DFT results

1. SrSn2O3(010) (Pcca): the study of adsorption in HSE06+D4 (starting from r2SCAN+rVV10's structures) CO adsorption energy (HSE06+D4) -0.19 eV
2. Zn2GeSe4(001) (I-4), slab: large: the study of adsorption in HSE06+D4 (starting from r2SCAN's structures) CO adsorption energy (HSE06+D4) -0.46 eV
3. MgRu2Si(010) (Cmcm): the study of adsorption in HSE06+D4 (starting from r2SCAN's structures) CO adsorption energy (HSE06+D4) -2.49 eV
4. In2Te5(II) (C2/c), (001) surface: the study of adsorption in HSE06+D4 (starting from r2SCAN+rVV10's structures) CO adsorption energy (HSE06+D4) -0.14 eV
5. beta-Ag2MoO4(100): the study of adsorption in HSE06+D4 (starting from r2SCAN's structures) CO adsorption energy (HSE06+D4) -0.67 eV
6. chalcopyrite MgSnP2(110): the study of adsorption in HSE06+D4 (starting from r2SCAN's structures) CO adsorption energy (HSE06+D4) -0.74 eV
7. chalcopyrite ZnSnP2(110) (I-42d): the study of adsorption in HSE06+D4 (starting from r2SCAN's structures) CO adsorption energy (HSE06+D4) -0.70 eV
8. Gd3FeO6(110) (Cmc21): the study of adsorption in HSE06+D4 (starting from r2SCAN's structures) CO adsorption energy (HSE06+D4) -0.33 eV
9. Zr5Si3N(11-22) (P63/mcm): the study of adsorption in HSE06+D4 (starting from r2SCAN's structures) CO adsorption energy (HSE06+D4) -3.02 eV
10. rock salt ZrB(110) (Fm-3m): the study of adsorption in HSE06+D4 (starting from r2SCAN's structures) CO adsorption energy (HSE06+D4) -2.81 eV
11. MgCdTe2(112) (P-4m2): the study of adsorption in HSE06+D4 (starting from r2SCAN+rVV10's structures) CO adsorption energy (HSE06+D4) -0.51 eV
12. GdAg3Br6(10-1) (C2): the study of adsorption in HSE06+D4 (starting from r2SCAN+rVV10's structures) CO adsorption energy (HSE06+D4) -0.53 eV
13. Ba4SbAsO(110) (I4mm): the study of adsorption in HSE06+D4 (starting from r2SCAN+rVV10's structures) CO adsorption energy (HSE06+D4) -1.22 eV
14. Hf4CN (Imma), (110) surface: the study of adsorption in HSE06+D4 (starting from r2SCAN's structures) CO adsorption energy (HSE06+D4) -4.498 eV
15. face-centered cubic Ir(111): the study of adsorption in HSE06+D4 (starting from r2SCAN's structures) CO adsorption energy (HSE06+D4) -2.62 eV
16. AgIn3As2S2(001) (P-4m2): the study of adsorption in HSE06+D4 (starting from r2SCAN+rVV10's structures) CO adsorption energy (HSE06+D4) -0.18 eV